Simulation summary

* amorphous HfO₂ with 6.7×10¹⁴ OH/cm², reaction O-H* + Hf(NMe2)4 → O-Hf(NMe2)3* + HNMe2 (Hf(NMe2)4 = tetrakis(dimethylamido)hafnium) at a full inhibitor layer of p-toluidine (bound by toluidine + OH* → C7H8N* + H2O; 4.2 per nm²), less one molecule per cell,, cell footprint 1.19 nm², gas pressure set to 10 Pa: transition-state theory on rev-vdW-DF2//r2SCAN+rVV10 (remark: not checked against measurements; from a constrained structure, not a true saddle; one patch of a glass that a learned potential made; with estimated vibrations) decadic logarithm of the rate coefficient in s⁻¹ for reaction out of the adsorbed state at 250 °C -19.0
* bare W(110), reaction MoCp2H2 → MoH(C5H5)2* + H* (MoCp2H2 = bis(cyclopentadienyl)dihydridomolybdenum) at a full inhibitor layer of butanethiol (bound by BuSH → C4H9S* + ½ H2; 6.1 per nm²), 1.48 nm² cell, gas at 10 Pa: transition-state theory on rev-vdW-DF2//r2SCAN+rVV10 (remark: not checked against measurements; from a constrained structure, not a true saddle; other bonds change too; the inhibitors move aside, over an unknown barrier; with estimated vibrations) decadic logarithm of the rate coefficient in s⁻¹ for reaction out of the adsorbed state at 250 °C -57.7